| Crystal | Symmetry | System | Theory | Remark | Result |
|---|---|---|---|---|---|
| cubic Ta6AlGe | Pm-3 | Pb_Al, 1-in-4 replacement | SCAN+rVV10 | - | mean density of states in a window of roughly ±0.4 eV centred on EF 0.949 states/eV per atom |
| tetragonal Sr2Pt4CuAl3 | P-4m2 | Ni_Cu, 1-in-4 replacement | OFR2 | - | mean density of states in a window of roughly ±0.4 eV centred on EF 0.490 states/eV per atom |
| orthorhombic ordered Ta0.5Nb0.5Mo | Pmmm | - | PBEsol | - | mean density of states in a window of roughly ±0.4 eV centred on EF 0.697 states/eV per atom |
| Ta5AlSi2 | I4/mcm | neutral Ta-on-Al antisite, 32-atom cell | PBEsol | - | mean density of states in a window of roughly ±0.4 eV centred on EF 0.392 states/eV per atom |
| monoclinic CaSb3 | C2/m | Ca_Sb^{0} (3-fold site), cell size N_atoms = 32 | PBEsol | - | mean density of states in a window of roughly ±0.4 eV centred on EF 0.342 states/eV per atom |
| UNiAs2 | P4/nmm | - | N12 | - | mean density of states in a window of roughly ±0.4 eV centred on EF 1.487 states/eV per atom; largest local magnetic moment (spin contribution) 1.670 μ_B |
| monoclinic tungsten diarsenide | C2/m | Pt_W, 1-in-12 replacement | HSE06 | - | mean density of states in a window of roughly ±0.4 eV centred on EF 0.273 states/eV per atom |
| cubic VMoMn4 | F-43m | Va_V^{0}, cell size N_atoms = 24 | r²SCAN | - | mean density of states in a window of roughly ±0.4 eV centred on EF 1.272 states/eV per atom |
| Pt4Pd3Al | C2/m | In substituting for Al, 1 in 4 | HSE06 | - | mean density of states in a window of roughly ±0.4 eV centred on EF 0.742 states/eV per atom |
| orthorhombic lanthanum titanium trioxide | - | H_O (4-fold site), 1-in-24 replacement | r²SCAN | - | mean density of states in a window of roughly ±0.4 eV centred on EF 0.461 states/eV per atom |
| Ge3BiGaTe6 | Cm | - | r²SCAN+rVV10 | doubtful: the average over energy may be far from the value at the Fermi level itself, and can even change the other way | mean density of states in a window of roughly ±0.4 eV centred on EF 0.323 states/eV per atom |
| monoclinic Ti5VC2N4 | Cm | W_Ti (site 4 of 5), 1-in-15 replacement | HISS | - | mean density of states in a window of roughly ±0.4 eV centred on EF 0.257 states/eV per atom |
| Ge | R-3m | - | LDA (VWN) | doubtful: the k-mesh, or the interpolation on it, may be too coarse | mean density of states in a window of roughly ±0.4 eV centred on EF 0.554 states/eV per atom |
| tetragonal Pd2AuSn | P4/mmm | O_i^{0}, cell size N_atoms = 32 | HSE06 | - | mean density of states in a window of roughly ±0.4 eV centred on EF 0.320 states/eV per atom |
| RuIrPd | P3m1 | - | optPBE-vdW | - | mean density of states in a window of roughly ±0.4 eV centred on EF 1.079 states/eV per atom |
| GeBiTe3 | P-1 | neutral Te vacancy (6-fold site), 30-atom cell | LDA | - | mean density of states in a window of roughly ±0.4 eV centred on EF 0.493 states/eV per atom |
| W7Cr6 | R-3m | - | PBEsol | - | mean density of states in a window of roughly ±0.4 eV centred on EF 1.021 states/eV per atom; modulus of rigidity (Hill average) 100.3 GPa; Hill-averaged Young's modulus 271.0 GPa; elastic modulus C11 437.0 GPa; elastic modulus C12 271.3 GPa; elastic modulus C13 207.7 GPa |
| tetragonal Au2Ag | I4/mmm | v_Ag^{0}, cell size N_atoms = 27 | r²SCAN | - | mean density of states in a window of roughly ±0.4 eV centred on EF 0.252 states/eV per atom |
| cubic Mo3Al2C | P4_132 | W_Mo, 1-in-12 replacement | MGGAC | - | mean density of states in a window of roughly ±0.4 eV centred on EF 0.607 states/eV per atom |
| tetragonal Ti2FeRh2CuAl2 | P-4m2 | - | r²SCAN+rVV10 | - | mean density of states in a window of roughly ±0.4 eV centred on EF 0.461 states/eV per atom |
| tetragonal Ti3Fe2In | P4/mmm | - | r²SCAN | - | mean density of states in a window of roughly ±0.4 eV centred on EF 0.599 states/eV per atom |
| tetragonal Ag2CuSnSe4 | I-42m | Cu_Ag^{0}, cell size N_atoms = 32 | r²SCAN | - | mean density of states in a window of roughly ±0.4 eV centred on EF 0.506 states/eV per atom |
| orthorhombic Ir6Rh6TiAl3 | Fmm2 | - | HSE06 | - | mean density of states in a window of roughly ±0.4 eV centred on EF 0.584 states/eV per atom; energy of mixing ΔE_mix (reference states: Ir3Rh3Al2 and Ir3Rh3Ti2, both in space group Pmmm) -13.77 meV per atom |
| monoclinic Ti5Nb3C2N6 | Pm | - | HSE06 | - | mean density of states in a window of roughly ±0.4 eV centred on EF 0.306 states/eV per atom |
| BaYB12 | Fm-3m | La substituting for Ba, 1 in 4 | HISS | - | mean density of states in a window of roughly ±0.4 eV centred on EF 0.079 states/eV per atom |
| tetragonal Nb3Mo2 | I4/mmm | v_Nb^{0} (14-fold site), cell size N_atoms = 25 | rev-vdW-DF2 | - | mean density of states in a window of roughly ±0.4 eV centred on EF 0.905 states/eV per atom |
| Ce2Pd2In | P4/mbm | Cd substituting for In, 1 in 6 | PBEsol | doubtful | mean density of states in a window of roughly ±0.4 eV centred on EF 3.533 states/eV per atom; net spin magnetization integrated over the cell 3.497 μ_B |
| orthorhombic Sr2Ir4InSb3 | C222 | Ga_Sb (4-fold site), 1-in-9 replacement | r²SCAN | - | mean density of states in a window of roughly ±0.4 eV centred on EF 0.526 states/eV per atom |
| monoclinic La3RuTe | C2/m | Br_Te, 1-in-6 replacement | PBEsol | - | mean density of states in a window of roughly ±0.4 eV centred on EF 0.739 states/eV per atom |
| hexagonal BaPd6Si4 | P-6m2 | In_Si (8-fold site), 1-in-12 replacement | BEEF-vdW | - | mean density of states in a window of roughly ±0.4 eV centred on EF 0.416 states/eV per atom |
| Pd2Au5Zn | Pbam | - | PBEsol | - | mean density of states in a window of roughly ±0.4 eV centred on EF 0.290 states/eV per atom |
| rhombohedral MoCu5 | R-3c | - | HSE06 | - | mean density of states in a window of roughly ±0.4 eV centred on EF 0.519 states/eV per atom |